Task: estimate the transition-state theory with Eckart tunneling on ωB97M-V//ωB97X-D3(BJ) result for the gas-phase reaction Al(CH3)3 + SiF(OSiH3)3 → Al(CH3)2F + Si(CH3)(OSiH3)3 (second reactant: a molecular model of a fluoride; surface modeled: silica) (remark: not checked against measurements).
Answer: common logarithm of the limiting high-pressure reaction probability per collision at 100 °C -13.0, common logarithm of the limiting high-pressure reaction probability per collision at 200 °C -11.7, common logarithm of the limiting high-pressure reaction probability per collision at 300 °C -10.7 and common logarithm of the limiting high-pressure reaction probability per collision at 400 °C -10.0

Task: estimate the r2SCAN+rVV10//rev-vdW-DF2 result for gaseous Zr2Cl8 in the saturated vapor over solid ZrCl4 (chain structure, space group P2/c, 2 formula units per primitive cell) (remark: the same calculation in rev-vdW-DF2 missed its lab check on differences between like compounds; melting and decomposition are ignored).
Answer: mole fraction in the saturated vapor at a total pressure of 1 Torr 5.9e-05

Q: What does ωB97X-D3(BJ) give for gaseous CF3CH=CHCF3⁺ (doublet, cation of: (E)-1,1,1,4,4,4-hexafluoro-2-butene)?
A: The least positive Hirshfeld charge at a single F center is -0.02 e, the maximum Hirshfeld partial charge among the F atoms is -0.01 e, the Hirshfeld charge on each C atom that bears no H is 0.26 e, the Hirshfeld charge on each CH group is 0.29 e, the minimum Hirshfeld spin population on any F atom is 0.00 and the maximum Hirshfeld net spin (α − β) at any one fluorine centre is 0.05.

Q: What does LDA on r2SCAN geometries give for slip by 1/3[2-1-10] on (0001) in SiC (silicon carbide) [P63mc, #186] (in the shuffle set) (remark: not checked against measurements)?
A: The unstable stacking fault energy γ_usf with in-plane relaxation also allowed is 3690 mJ/m².

Task: estimate the LDA result for the rock-salt phase of MgO ((111) film clamped to the lattice of VN, space group R-3m, pseudocubic axes a ≤ b ≤ c, single domain at 0 K and fixed strain) (remark: not checked against measurements; r2SCAN+rVV10 misses the rise in permittivity seen in real (Be,Mg)O films).
Answer: effective dielectric constant perpendicular to the film plane over a ±1 MV/cm field range 8.39, P_ind normal to the film (E = 1 MV/cm) 0.65 μC/cm² and electrostatic energy density stored at 1 MV/cm along the film normal 0.33 J/cm³

Task: estimate the ωB97M-V//ωB97X-D3(BJ) result for the gas-phase dissociative electron attachment e⁻ + InMe2(dmae) → InMe(dmae) + CH3⁻ (dmae: 2-dimethylaminoethoxo) (remark: not checked against measurements).
Answer: thermodynamic threshold energy at 0 K 2.76 eV

Q: What does RPBE give for Ag segregant at the Ti-terminated Cu(111)/TiN(111) coincidence interface (one solute atom per 0.66 nm², matched at 4:3 surface cells, rotated by 30°, TiN strained by -2.4% and -2.4%) (remark: the same calculation in r2SCAN missed its lab check; an idealized interface, with no sites tried inside the TiN; the conductor would break within itself first)?
A: The Rice-Wang change in work of separation per solute atom, solute on the Cu fracture surface (negative if embrittling) is -0.41 eV.

Task: estimate the RPBE on r2SCAN geometries result for Mo on Zr's site in amorphous Zr41Si11N48 (mean over sites) (remark: not checked against measurements; a learned potential made the glass; sites were chosen for an easy hop of the host's atom).
Answer: binding energy of the solute–V_Zr pair at neighbouring sites (positive = bound) -0.01 eV, energy barrier for hopping into an adjacent Zr vacancy 1.69 eV and relative activation energy for vacancy hopping vs Zr (barrier difference less binding) -0.34 eV

Task: estimate the r2SCAN + T-matrix and Boltzmann transport result for a Ni_{i} center in zinc-blende aluminum arsenide (neutral, 1e20 defects/cm³) (remark: this method missed its lab check).
Answer: κph at T = 200 K 51.0 W/mK, κph at T = 400 K 29.7 W/mK and κph at T = 600 K 21.6 W/mK

Task: estimate the HSE06 result for Si on N's site in ScAl7N8 [Cm] (an ordered alloy, on the 2a site with 4 Al neighbours at a mean 1.94 Å) (remark: the host's gap may be too narrow; not checked against measurements).
Answer: (+/0) donor level above the valence band 2.13 eV, donor ionization energy (+/0) 3.24 eV, acceptor ionization energy (0/-) 2.74 eV and (0/-) acceptor level below the conduction band 2.63 eV

Q: What does PBE0-D3(BJ) give for gaseous AuCl(CNMe) (CNMe: methyl isocyanide)?
A: The Au-Cl bond length (central atom to ligand) is 2.235 Å, the Au-C bond length (central atom to ligand) is 1.902 Å, the intrinsic atomic orbital charge on the central Au is 0.49 e and the net Bader charge on the Au center is 0.35 e.

Q: What does PBE0-D3(BJ)//ωB97X-D3(BJ) give for gaseous Al(EtCp)Me2 (name: (ethylcyclopentadienyl)dimethylaluminium) (remark: not checked against measurements)?
A: The vertical ionization potential is 7.66 eV and the first adiabatic ionization energy is 7.47 eV.

Q: What does PBEsol on HSE06 geometries give for the Mg_{Al}–H_{i} pair in alpha-alumina [R-3c, #167] (charge +1, spin 1/2, about C1 symmetry, nucleus: O with 4 Al at 1.87 to 2.03 Å, 2.46 Å from the atom with the most spin) (remark: this charge is never the stable one)?
A: The ¹⁷O A_iso is -11.8 MHz, the anisotropic ¹⁷O hyperfine coupling constant b (A∥ = a + 2b) is -26.2 MHz, the eQV_zz/h at the ¹⁷O nucleus is -1.06 MHz and the N↑ − N↓ in the atom's Voronoi cell is 0.161 electrons.

Task: estimate the PBE0-D3(BJ)//ωB97X-D3(BJ) result for the gas-phase dissociative electron attachment e⁻ + Ti(NCO)(OMe)3 → Ti(NCO)(OMe)2 + OCH3⁻ (remark: not checked against measurements).
Answer: thermodynamic threshold energy at 0 K 2.49 eV

Q: What does ωB97M-V/SMD//B3LYP-D4 with 12 explicit outer waters give for aqueous [Ir(OH)5(H2O)]⁻ (octahedral, doublet)?
A: The ⟨Σq_IAO⟩ of the outer waters is -0.39 e.

Task: estimate the B2GP-PLYP-D3(BJ)//ωB97X-D3(BJ) result for gaseous SbHBr2 (name: dibromohydridoantimony) (remark: not checked against measurements).
Answer: vertical ionization potential 9.67 eV, AIE (cation rearranges) 8.99 eV, E(neutral) − E(anion) with both at the neutral equilibrium geometry 0.46 eV, adiabatic electron affinity 1.94 eV and first VDE of the corresponding monoanion 3.50 eV

Q: What does r2SCAN+rVV10 give for the reaction [C5H9O2]* + Ru(tmm)(CO)3 → [C5H9O2]Ru(tmm)(CO)2* + CO (Ru(tmm)(CO)3 = tricarbonyl(trimethylenemethane)ruthenium) at a full inhibitor layer of pivalic acid (bound by tBuCOOH + OH* → C5H9O2* + H2O; 2.8 per nm²), less one molecule per cell, on amorphous SiO2 with 4.1 OH per nm² (1.45 nm² cell) (remark: not checked against measurements; an unconfirmed saddle; one patch of a glass that a learned potential made; the slab has a lower form)?
A: The apparent barrier (transition state vs. separated reactants) is 1.12 eV and the activation energy from the adsorbed state is 1.84 eV.

Task: estimate the harmonic transition-state theory on RPBE//rev-vdW-DF2 result for the reaction RuCp2* + O* → Ru(cyclo[CCHCHCHCH])(Cp)* + OH* on Ru(0001) precovered with 5.0 O per nm² (1.59 nm² cell) (remark: only an estimate, as no saddle converged; may be too fast, as any rise to the separated fragments isn't counted).
Answer: common logarithm of the rate constant of the forward reaction in s⁻¹ per site, at 200 °C and unit coverages 1.4, common logarithm of the rate constant of the forward reaction in s⁻¹ per site, at 300 °C and unit coverages 3.4 and common logarithm of the rate constant of the forward reaction in s⁻¹ per site, at 400 °C and unit coverages 4.7

Task: estimate the HSE06 result for interstitial hydrogen close to the interface between Al2O3 and Al0.25Ga0.75N(0001) (4.6 Å into the Al0.25Ga0.75N from interface 1, the Ga face, (0001), of Al0.25Ga0.75N against Al2O3, bonded to 1 N at charge +1, bonded to 1 Al + 2 Ga at charge -1, Fermi level at the VBM of Al0.25Ga0.75N, against H2 molecules) (remark: one site in one model; not checked against measurements).
Answer: ΔHf (q = +1) -0.92 eV

Task: estimate the transition-state theory on HSE06-D3(BJ)//r2SCAN+rVV10 result for HfCl4 adsorbed on a full inhibitor layer of ethanol (bound by EtOH + OH* → C2H5O* + H2O; 4.5 per nm²), less one molecule per cell, on hydroxylated m-ZrO2(-111) with 4.5 bridging OH/nm² (1.33 nm² cell) (remark: not checked against measurements; with estimated vibrations).
Answer: Arrhenius desorption activation energy of the intact molecule at 250 °C 3.09 eV, log10(k_des/s⁻¹) for molecular desorption at 150 °C -19.6, log10(k_des/s⁻¹) for molecular desorption at 250 °C -12.5 and log10(k_des/s⁻¹) for molecular desorption at 350 °C -7.8

Q: What does scalar-relativistic CCSD(T) give for the isolated neutral K–Ti diatomic system (lowest electronic state found, head-on collision, by centre-of-mass energy) (remark: not checked against measurements)?
A: The closest-approach distance at 10 eV is 1.585 Å, the closest-approach distance at 30 eV is 1.283 Å, the closest-approach distance at 100 eV is 0.957 Å, the closest-approach distance at 300 eV is 0.717 Å and the closest-approach distance at 3000 eV is 0.3159 Å.

Q: What does r2SCAN+rVV10//rev-vdW-DF2 give for a (213) slab of MoSi2 (molybdenum disilicide) [I4/mmm, #139] (axes: 3.2 × 3.2 × 7.9 Å) (remark: not checked against measurements)?
A: The surface energy σ is 2.8 J/m^2.

Q: What does ωB97M-V//PBE0-D3(BJ) give for gaseous Fe(CO)4(SMe2)?
A: The ground-state 2S+1 is 1.

Task: estimate the ωB97M-V//ωB97X-D3(BJ) result for the gas-phase dissociation SiH2(NMe3)⁻ (in loosely held pieces) → SiH(NMe3)⁻ (as loosely held pieces) + H (remark: not checked against measurements; a ground state's spin is unsure; the ion is at best metastable; a dipole-bound anion wouldn't show in this basis).
Answer: dissociation energy at 0 K 3.15 eV